DFT results

PET-OMat-S (machine-learned potential) predicts that rhombohedral Zr$_{5}$SiN$_{8}$ in R$\bar{3}$m has a bulk elastic modulus of 194 GPa.
SevenNet-0 (machine-learned potential) predicts that rhombohedral Mg$_{2}$SnSiO$_{6}$ in R3 has a bulk elastic modulus of 158 GPa.